Simulation summary

AlCoNb (#62) was studied in MACE-MPA-0 (machine-learned potential), where its minimum optical phonon frequency ω$_{min}$ at the Γ point (imaginary modes negative) equals 78.06 1/cm. InZn$_{2}$Hf$_{3}$ (#123) was studied in PBEsol, where its minimum optical phonon frequency ω$_{min}$ at the Γ point (imaginary modes negative) equals 63.22 1/cm. Within r2SCAN, Cu$_{4}$Au$_{5}$Ge (#123) is found to have a minimum optical phonon frequency ω$_{min}$ at the Γ point (imaginary modes negative) of 24.58 1/cm. Within PET-OMAD-S (machine-learned potential), GaAg$_{2}$PdY$_{4}$ (#166) is found to have a minimum optical phonon frequency ω$_{min}$ at the Γ point (imaginary modes negative) of 59.46 1/cm. Within EAM (force field), Mo$_{2}$WTa (#123) is found to have a minimum optical phonon frequency ω$_{min}$ at the Γ point (imaginary modes negative) of 112.0 1/cm. CoPt5 (P4/mmm) was studied in EAM (force field), where its minimum optical phonon frequency ω$_{min}$ at the Γ point (imaginary modes negative) equals 55.95 1/cm. Within MACE-MPA-0 (machine-learned potential), MoZnN$_{2}$ (#194) is found to have a minimum optical phonon frequency ω$_{min}$ at the Γ point (imaginary modes negative) of -42.45 1/cm. Ir$_{2}$TaZr (#123) was studied in PBEsol, where its minimum optical phonon frequency ω$_{min}$ at the Γ point (imaginary modes negative) equals 87.03 1/cm. Within MACE-MPA-0 (machine-learned potential), Ir2Co5 (C2/m) is found to have a minimum optical phonon frequency ω$_{min}$ at the Γ point (imaginary modes negative) of 96.56 1/cm. Sn$_{6}$CuAu$_{5}$ (#162) was studied in MACE-MPA-0 (machine-learned potential), where its minimum optical phonon frequency ω$_{min}$ at the Γ point (imaginary modes negative) equals 36.15 1/cm. Within PBEsol, Ca6Zn5Ga (Cmmm) is found to have a minimum optical phonon frequency ω$_{min}$ at the Γ point (imaginary modes negative) of 48.82 1/cm. Li$_{2}$RbF$_{3}$ (#71) was studied in SevenNet-l3i5 (machine-learned potential), where its minimum optical phonon frequency ω$_{min}$ at the Γ point (imaginary modes negative) equals 85.48 1/cm. AgSbSe$_{3}$ (#12) was studied in PBEsol, where its minimum optical phonon frequency ω$_{min}$ at the Γ point (imaginary modes negative) equals 41.79 1/cm. Within MACE-MPA-0 (machine-learned potential), NiCoSrP$_{2}$ (#119) is found to have a minimum optical phonon frequency ω$_{min}$ at the Γ point (imaginary modes negative) of 104.8 1/cm. Within PET-OMat-S (machine-learned potential), InMg$_{2}$N (#166) is found to have a minimum optical phonon frequency ω$_{min}$ at the Γ point (imaginary modes negative) of 40.70 1/cm. Within EAM (force field), ordered W$_{0.5}$Mo$_{0.5}$Pt$_{2}$ (#123) is found to have a minimum optical phonon frequency ω$_{min}$ at the Γ point (imaginary modes negative) of 47.56 1/cm.